Calculated properties

DFT-r2SCAN gives ZrRuTe (F-43m) (temperature: 900, carriers: holes, doping: 19) a μ$_{h}$ (AMSET, 900 K, second-best axis) of 13 cm2/V·s, a POP share of the total hole scattering rate at 900 K (pure crystal) of 94 %, a Fröhlich scattering rate for holes in the pristine material at 900 K of 136.8 per ps, a hole mobility at p = 10¹⁹ cm⁻³ and 900 K (AMSET) of 12 cm2/V·s, an electrical conductivity σ computed with AMSET for 10¹⁹ cm⁻³ hole doping at 900 K of 20 S/cm and a maximum p-type power factor along the best axis at 900 K from AMSET of 84.2 μW/(cm K²).